Computed values

We ran r²SCAN+rVV10 on the removal of one surface atom as SiF4(g) on Si(100)-(2×1), with one Cl on each dimer atom, after replacing 6.8 Cl per nm² by F (1.18 nm² cell) (remark: not checked against measurements; an upper bound) and found that its removal energy (at the easiest site found, with any ligands taken from the surface) is 4.25 eV.